First-principles data

Q: What does GGA-PBE give for HfZrSnS6 (P3m1)?
A: The volume is 22 Å³ per atom.

Task: estimate the GGA-PBE result for CdHgBeTe3 (P3m1) (under uniaxial strain of -0.75% in the [1-100] direction).
Answer: volume 31 Å³ per atom

Q: What does GLLB-SC give for rock-salt NaF (Fm-3m) (+3% shear strain between [001] and [110])?
A: The calculated band gap is 12.0 eV.
In the lab, unstrained NaF (Fm-3m) shows a band gap of 11.5 eV (approximate).

Q: What does TPSS give for MgAg4Cd2Sn (R-3m) (under uniaxial strain of -0.5% in the [0001] direction)?
A: The calculated band gap is 0.0 eV.

Q: What does optB86b-vdW give for VSiC2 (P3m1)?
A: The volume is 11 Å³ per atom.

Q: What does GGA-PBE give for ZrHfO4 (P-4m2) (external pressure of 3 GPa) (remark: without LO-TO splitting)?
A: The highest zone-center phonon frequency is 650 cm⁻¹.

Q: What does GGA-PBE give for TlNbSn2 (P63mc)?
A: The density of states within about 0.2 eV of the Fermi level is 0.569 states/eV per atom.

Task: estimate the GGA-PBE result for IrNiGe2 (Pmn21) (+2% biaxial strain in the (001) plane).
Answer: longest distance from Ir to its first shell of neighbours 3.005 Å and strain normal to the (001) plane -2.266 %

Task: estimate the MACE-MPA-0 (machine-learned potential) result for Pb2HfTiO6 (R3m).
Answer: lowest optical phonon at the zone centre (negative if imaginary) -30.97 cm⁻¹

Q: What does LAK give for CuGe2 (I4/mmm)?
A: The density of states within about 0.2 eV of the Fermi level is 0.379 states/eV per atom and the mean Fermi velocity is 9.843 10⁵ m/s.

Task: estimate the GFN1-xTB (tight binding) result for GeSi2N4 (Pm) (shear strain of +1.5% between the [010] and [100] directions).
Answer: mean electron effective mass 0.88 electron masses

Task: estimate the GGA-PBE result for Zr2TiO6 (P-3m1) (at 12 GPa).
Answer: lattice constant a 3.525 Å, lattice constant c 8.469 Å, density 5.945 g/cm³, mean distance to the nearest neighbour 2.100 Å, shortest distance from Zr to its first shell of neighbours 2.150 Å and longest distance from Zr to its first shell of neighbours 2.228 Å

Q: What does GGA-PBEsol give for Bi2CoNiO6 (P4mm)?
A: The density of states within about 0.2 eV of the Fermi level is 0.489 states/eV per atom, the spin polarisation near the Fermi level is -46.53 % and the largest spin moment on one atom is 0.724 μB.

Task: estimate the r2SCAN meta-GGA result for MnS2 (Pnnm) (+0.75% uniaxial strain along [100]).
Answer: net magnetic moment 0.0 μB per atom

Q: What does PBE+D3(BJ) give for Cd2I3Cl (R-3m) (+0.8% biaxial strain in the (0001) plane)?
A: The strain normal to the (0001) plane is -0.620 %.

Task: estimate the GGA-PBEsol result for MgZnSi2O6 (R3) (under uniaxial strain of -1.2% in the [11-20] direction).
Answer: volume 9 Å³ per atom